| formula | symmetry | system | method | DOS within ~0.2 eV of EF [states/eV per atom] |
|---|---|---|---|---|
| trigonal Zn₃Se₂Te | P3̄m1, No. 164 | on the lattice of Sn3Se2Te | WC | 0.362 |